First-principles data

According to LAK with a full core hole on r2SCAN geometries, an O atom (neighbours Ga at 2.04 Å (which has 5 O), In at 2.14 Å (5 O), In at 2.26 Å (6 O), In at 2.26 Å (5 O); 2.24 Å from the defect) at an O vacancy (charge +2; the missing O was bonded to 3 In and 1 Ga; nearest metals In at 2.3 Å, In at 2.3 Å, Ga at 2.5 Å, In at 2.9 Å and Ga at 3.6 Å) in amorphous In-Ga oxide (In:Ga = 1:2) (1 eV broadening, energy scale calibrated to ZnO's measured peak) (remark: such values missed their lab check; a learned potential made the glass; includes a lasting rearrangement of the glass) has an oxygen K-edge XAS onset (0.25 Mb cross-section threshold) of 531.95 eV, a centre of gravity of the oxygen K-edge X-ray absorption spectrum over 528–548 eV of 538.07 eV, an energy of the 1st of 2 peaks in the oxygen K-edge X-ray absorption spectrum of 533.3 eV and an E_peak (O K-edge XAS, 2nd of 2 peaks) of 544.0 eV.
At the r2SCAN with a full core hole level, an O atom (neighbours Ga at 1.86 Å (which has 5 O), In at 2.10 Å (5 O), In at 2.10 Å (5 O); 2.57 Å from the defect) at an O vacancy (charge 0; the missing O was bonded to 3 In and 1 Zn; nearest metals In at 1.4 Å, In at 2.0 Å, In at 2.7 Å, Zn at 2.7 Å and Ga at 3.1 Å) in amorphous InGaZnO4 (cooled at 3 K/ps) (1 eV broadening, energy scale calibrated to ZnO's measured peak) (remark: such values missed their lab check; a learned potential made the glass; it may ionize in a larger cell) shows an oxygen K-edge XAS onset (0.25 Mb cross-section threshold) of 531.39 eV, a centre of gravity of the oxygen K-edge X-ray absorption spectrum over 528–548 eV of 538.54 eV, an energy of the 1st of 3 peaks in the oxygen K-edge X-ray absorption spectrum of 533.4 eV, an E_peak (O K-edge XAS, 2nd of 3 peaks) of 536.6 eV and an E_peak (O K-edge absorption, peak 3 of 3) of 538.9 eV.